Calculated properties

At the RPBE level, a single Ru adatom on Ru(0001) with Ti in a quarter of its top layer (remark: not checked against measurements; the added element's arrangement is assumed) shows an Ea for hopping along the fast-diffusion direction of 0.645 eV.
According to RPBE, a single zirconium atom on the (110) face of molybdenum (remark: the same calculation in r2SCAN+rVV10 missed its lab check on barriers) has an Ea for hopping along the fast-diffusion direction of 0.272 eV.
At the RPBE level, a single Ru adatom on the Ta_0.75Cu_0.25 top layer of Ta(110) (remark: not checked against measurements; the added element's arrangement is assumed) shows an Ea for hopping along the fast-diffusion direction of 0.939 eV and an activation energy for adatom exchange with a surface atom of 0.741 eV.
At the RPBE level, an adsorbed Co monomer on TiN(111) precovered with one monolayer of O in the positions of the next N atoms (remark: the same calculation in r2SCAN+rVV10 missed its lab check on barriers; an idealized termination) shows an Ea for hopping along the fast-diffusion direction of 0.349 eV.
At the rev-vdW-DF2 level, an isolated Mn atom on 2×1-reconstructed Si(100) with each dimer atom capped by one Cl (remark: the same calculation in r2SCAN+rVV10 missed its lab check on barriers; the adatom is metastable, as it's lower once it enters or rearranges the surface; it may sink or react before it hops; assumes that the spin changes freely along the path) shows an Ea for hopping along the fast-diffusion direction of 0.117 eV.
At the r2SCAN+rVV10 level, a single Pd adatom on bare GaN(10-10) (remark: this method missed its lab check on barriers) shows an Ea for hopping along the fast-diffusion direction of 0.458 eV and an Ed (hopping, second easiest direction) of 0.693 eV.
According to RPBE, a single Cu adatom on Co(0001) with Mo in a quarter of its top layer (remark: not checked against measurements; the added element's arrangement is assumed) has an Ea for hopping along the fast-diffusion direction of 0.252 eV.
According to DFT (PBEsol), a single adsorbed Cu atom on Cu(111) surface-alloyed with Sn to 25% of the top layer (remark: not checked against measurements; the added element's arrangement is assumed) has an Ea for hopping along the fast-diffusion direction of 0.425 eV and an activation energy for adatom exchange with a surface atom of 0.981 eV.
According to r2SCAN+rVV10, a single Ru adatom on the W_0.75In_0.25 top layer of W(110) (remark: not checked against measurements; the added element's arrangement is assumed) has an Ea for hopping along the fast-diffusion direction of 1.839 eV and an activation energy for adatom exchange with a surface atom of 2.080 eV.
At the DFT (PBEsol) level, a single iridium atom on the (0001) face of titanium (remark: the same calculation in r2SCAN+rVV10 missed its lab check on barriers; the program warned about an electronic state) shows an Ea for hopping along the fast-diffusion direction of 0.330 eV.
According to RPBE, a single Al adatom on bare tetragonal W2N(001), of the β-Mo2N type (remark: the same calculation in r2SCAN+rVV10 missed its lab check on barriers; the surface is metastable, as it has a lower form) has an Ea for hopping along the fast-diffusion direction of 0.944 eV.
According to r2SCAN+rVV10, a single adsorbed Ir atom on Ir(111) surface-alloyed with Ta to 25% of the top layer (remark: not checked against measurements; the program warned about an electronic state; the added element's arrangement is assumed) has an Ea for hopping along the fast-diffusion direction of 0.601 eV.